DFT results

Task: estimate the SevenNet-0 (machine-learned potential) result for tetragonal Y5SnSe4(100) surface (I4/m) (d_slab = 13.7 Å).
Answer: surface energy σ 0.66 J/m^2

Q: What does r2SCAN give for tetragonal PdCuGa(100) surface (I4mm) (d_slab = 7.7 Å)?
A: The surface energy σ is 1.46 J/m^2.

Task: estimate the r2SCAN result for monoclinic Bi2InO4F(010) surface (C2/m) (d_slab = 8.5 Å).
Answer: surface energy σ 0.98 J/m^2

Task: estimate the r2SCAN result for trigonal Mn6CN2(11-20) surface (P-31m) (d_slab = 4.7 Å) (remark: doubtful).
Answer: surface energy σ 1.84 J/m^2

Q: What does LDA give for the (110) surface of BSi2P (I-42d) (8.8 Å film) (remark: doubtful: it includes the strain energy of another functional's geometry)?
A: The surface energy σ is 1.94 J/m^2.

Q: What does PBEsol give for orthorhombic Hf2ZrTaSi2(110) surface (Fmm2) (d_slab = 8.9 Å)?
A: The surface energy σ is 2.49 J/m^2.

Q: What does PET-OMat-S (machine-learned potential) give for tetragonal CoPtPdNi(100) surface (I-4m2) (d_slab = 7.5 Å)?
A: The surface energy σ is 1.92 J/m^2.

Task: estimate the PBEsol result for trigonal RhCo2Ni(11-20) surface (P3m1) (d_slab = 7.7 Å).
Answer: surface energy σ 2.71 J/m^2